r2SCAN+rVV10 run on Sc2OI3 (space group C2/m) finished: heat of formation = -2.07 eV per atom
r²SCAN run on Ni2PdSi4 (space group R-3m) finished: heat of formation = -0.41 eV per atom
r²SCAN run on Hf2Cr2C3 (space group C2/m), no spin finished: heat of formation = -0.55 eV per atom
r2SCAN+rVV10 run on HfGeSe3 (space group Pnma) finished: heat of formation = -1.01 eV per atom
r²SCAN run on NdBi2O4Cl (space group P4/mmm) finished: heat of formation = -2.17 eV per atom
r²SCAN run on FeRh6B3 (space group Cm) finished: heat of formation = -0.29 eV per atom
r²SCAN run on Zr6ZnPb2 (space group P-62m) finished: heat of formation = -0.30 eV per atom
r²SCAN run on Cs4BaF6 (space group R-3c) finished: heat of formation = -3.16 eV per atom
r²SCAN run on Mg3Cr2Si3O12 (space group Ia-3d) finished: heat of formation = -2.86 eV per atom
r²SCAN run on AuGeTe (space group P213) finished: heat of formation = -0.04 eV per atom
r²SCAN run on Sr4Cd3Si5 (space group P-6m2) finished: heat of formation = -0.39 eV per atom
r2SCAN+rVV10 run on Ba4SnS5 (space group I4/m) finished: heat of formation = -2.02 eV per atom
r²SCAN run on Ca2In5Bi (space group P4/mmm) finished: heat of formation = -0.42 eV per atom
r2SCAN+rVV10 run on ThPd5Ag2 (space group I4/mmm) finished: heat of formation = -0.55 eV per atom
r²SCAN run on Sc5AsS4 (space group Immm) finished: heat of formation = -2.01 eV per atom
r²SCAN run on Ag3Cd2 (space group C2/m) finished: heat of formation = -0.06 eV per atom